the Cl-loss channel forming C2F3⁻ in DEA to gaseous C2F3Cl (parent molecule: chlorotrifluoroethylene) was studied in PBE0-D3(BJ)//ωB97X-D3(BJ) (remark: not checked against measurements), where its thermochemical threshold energy at 0 K equals 2.01 eV.